gas-phase addition reaction of RuOF$_4$ with HI giving Ru(OH)F$_4$I
functional: PW6B95-D3(BJ)//ωB97X-D3(BJ)
remark: not checked against measurements; spin-contaminated
enthalpy barrier at 298 K with respect to the free reactants on the singlet potential energy surface: 115.0 kJ mol⁻¹